Task: estimate the ωB97M-V/SMD//B3LYP-D4 result for the aqueous cleavage of the Si-O bond of Si(OH)-O at a bridgehead of the cage Si(OSiH2O)3SiH (a cluster model of SiO2) by H3PO4 (3 extra explicit H2O, [etchant] = 1 M, associative pathway) (remark: this method missed its lab check).
Answer: Eel(reactant complex) − Eel(separated reactants) -48.1 kJ/mol, TS1 electronic energy relative to the free reactants (Si-O bond forms) -19.5 kJ/mol, electronic energy of the intermediate adduct with respect to the isolated reactants -26.5 kJ/mol, electronic energy ΔEel of the second TS (H transfer with rupture of the Si–O bond) referenced to the infinitely separated reactants -1.7 kJ/mol and ΔEel(separated reactants → product complex) -51.7 kJ/mol

Task: estimate the r2SCAN-D4//ωB97X-D3(BJ) result for the AlO + Br⁺ + 2e⁻ channel in the electron ionization of gas-phase AlOBr (remark: not checked against measurements).
Answer: thermodynamic energy threshold E_thr at 0 K 15.52 eV

Q: What does r2SCAN+rVV10 give for O3 adsorbed on Ru(0001), with a full layer of H in fcc hollows (coverage 0.99 per nm², intact) (remark: at best metastable, as a reacted form is lower in r2SCAN+rVV10; a bond of the surface opens)?
A: The net Bader charge of the adsorbate is -0.94 e and the adsorption-induced work function change is 0.44 eV.

Q: What does CCSD(T) with measured sublimation enthalpies give for the reaction Ir(acac)(CO)2(g) + 12 O3(g) → Ir(s) + 7 CO2(g) + 3/2 H2(g) + 12 O2(g) + 2 H2O(g) (acac: acetylacetonate)?
A: The ΔH_rxn(298 K) is -44.39 eV.